DFT results

A Pt-on-Al substitution in B2 RuAl was studied in DFT-r2SCAN (remark: not checked against measurements), where its defect relaxation volume equals 3.5 Å³, its strain derivative of the formation energy under tensile biaxial strain in the (001) plane equals -52 meV/% and its strain derivative of the defect formation energy under uniaxial tension along [100] equals -18 meV/%.

Within DFT-PBEsol, a Na interstitial in 3C-GaP (minimum-energy geometry along the jump path) (remark: a rival form or path lies close; not checked against measurements) is found to have a relaxation volume at charge +1, Fermi level at the top of the valence band of 15.8 Å³ and a relaxation volume ΔV_rel of the +1 charge state, Fermi energy at the conduction band edge of 12.4 Å³.

The vacancy-P pair (V_{C}–P_{Si}) in beta-SiC (lowest-energy configuration for each charge state) was studied in DD-r²SCAN (remark: not checked against measurements), where its relaxation volume at charge +2, Fermi level at the top of the valence band equals -1.5 Å³, its relaxation volume ΔV_rel of the +2 charge state, Fermi energy at the conduction band edge equals -2.1 Å³, its strain derivative of the defect formation energy, dE_f/dε, for biaxial tension in the (001) plane, q = +2, E_F at the VBM equals 30 meV/%, its strain derivative of the defect formation energy for uniaxial stress along [110] (tensile strain positive), charge state +2, E_F at the VBM, minimum over defect orientations equals -30 meV/% and its max ∂E_form/∂ε for [110] uniaxial stress, tension positive, maximum taken over orientations, charge state q = +2, ε_F = VBM equals 62 meV/%.

Within DFT-HSE06, a Mg-on-Hf substitution in ordered Hf0.5Zr0.5O2 [Pc, #7] (ordered phase of the alloy, minimum-energy defect configuration at each q) (remark: not checked against measurements) is found to have a relaxation volume at charge -1, Fermi level at the top of the valence band of 1.3 Å³ and a relaxation volume ΔV_rel of the -1 charge state, Fermi energy at the conduction band edge of -0.4 Å³.

Within DFT-r2SCAN, Mg on Ru's site in Ru [P63/mmc] is found to have a point-defect relaxation volume from a 216-site supercell calculation of 2.6 Å³, a nearest defect atom–Ru distance of 2.69 Å and a Q_Bader(Mg), defect atom of 1.60 e.

The H-Y pair (H_{i}–Y_{Ti}) in anatase (TiO2) (lowest-energy configuration for each charge state) was studied in DFT-HSE06 (remark: not checked against measurements), where its relaxation volume ΔV_rel of the 0 charge state equals 17.0 Å³, its slope of the defect formation energy versus biaxial strain in the (001) plane (tensile positive) for charge state 0 equals -220 meV/%, its strain derivative of the defect formation energy for uniaxial stress along [100] (tensile strain positive), charge state 0, minimum over defect orientations equals -131 meV/% and its dE_f/dε for uniaxial stress ∥ [100] (ε > 0 in tension, q = 0, max. over orientations) equals -44 meV/%.

Within DFT-r2SCAN, a Bi-on-Al substitution in sapphire (Al2O3) (lowest-energy configuration for each charge state) (remark: not checked against measurements) is found to have a relaxation volume at charge +2, Fermi level at the top of the valence band of 14.2 Å³, a relaxation volume ΔV_rel of the +2 charge state, Fermi energy at the conduction band edge of 30.1 Å³, a strain derivative of the defect formation energy, dE_f/dε, for biaxial tension in the (001) plane, q = +2, E_F at the VBM of -215 meV/% and a first derivative of the defect formation energy with respect to tensile strain, [100] uniaxial stress, q = +2, Fermi level pinned at the top of the valence band of -76 meV/%.

Al on La's site next to interstitial H in hexagonal La2O3 [P-3m1] (in its lowest form at each charge) was studied in DD-r²SCAN (remark: not checked against measurements), where its relaxation volume at charge -1, Fermi level at the top of the valence band equals -2.1 Å³, its relaxation volume ΔV_rel of the -1 charge state, Fermi energy at the conduction band edge equals -2.6 Å³, its strain derivative of the defect formation energy, dE_f/dε, for biaxial tension in the (001) plane, q = -1, E_F at the VBM equals 154 meV/%, its strain derivative of the defect formation energy for uniaxial stress along [100] (tensile strain positive), charge state -1, E_F at the VBM, minimum over defect orientations equals 6 meV/% and its max ∂E_form/∂ε for [100] uniaxial stress, tension positive, maximum taken over orientations, charge state q = -1, ε_F = VBM equals 42 meV/%.

Within r²SCAN (VASP), Te_Ge at the (111) extrinsic stacking fault in Ge [Fd-3m, #227] (defect charge of 0) is found to have a relaxation volume Ω_rel in the bulk-like region distant from the fault of 20.6 Å³.

Within DFT-r2SCAN, B on Ga's site next to O on As's site in zinc-blende GaAs [F-43m] (in its lowest form at each charge) is found to have a relaxation volume at charge -1, Fermi level at the top of the valence band of -26.2 Å³, a relaxation volume ΔV_rel of the -1 charge state, Fermi energy at the conduction band edge of -43.9 Å³, a (dE_f/dε_∥)_min over orientations, (001) biaxial strain, tension positive, q = -1, E_F = E_VBM of 48 meV/%, a maximum dE_f/dε over defect orientations for biaxial tensile strain in the (001) plane, q = -1, E_F at the VBM of 310 meV/%, a strain derivative of the defect formation energy for uniaxial stress along [110] (tensile strain positive), charge state -1, E_F at the VBM, minimum over defect orientations of 6 meV/% and a max ∂E_form/∂ε for [110] uniaxial stress, tension positive, maximum taken over orientations, charge state q = -1, ε_F = VBM of 213 meV/%.

Within DFT-r2SCAN, P on Ge's site in zinc-blende SiGe [F-43m] (an ordered alloy, in its lowest form at each charge) (remark: not checked against measurements) is found to have a relaxation volume at charge +1, Fermi level at the top of the valence band of -4.9 Å³, a relaxation volume ΔV_rel of the +1 charge state, Fermi energy at the conduction band edge of -7.7 Å³, a strain derivative of the defect formation energy, dE_f/dε, for biaxial tension in the (001) plane, q = +1, E_F at the VBM of 33 meV/% and a first derivative of the defect formation energy with respect to tensile strain, [110] uniaxial stress, q = +1, Fermi level pinned at the top of the valence band of 16 meV/%.

In on Nb's site in Nb [Im-3m] was studied in RPBE (remark: the same calculation in PBEsol missed its lab check), where its defect relaxation volume equals 3.6 Å³, its strain derivative of the formation energy under tensile biaxial strain in the (110) plane equals -19 meV/% and its strain derivative of the defect formation energy under uniaxial tension along [100] equals -11 meV/%.